Calculated properties

optPBE-vdW predicts that a substitutional Sn impurity at the Ga site (Sn_Ga) in orthorhombic GaCu6Mn in Amm2, #38 (1/4 substitution) has a density of states within about 0.4 eV of the Fermi level of 0.426 states/eV per atom, a net spin moment of the cell of 0.018 μB and a largest spin moment on one atom of 3.564 μB.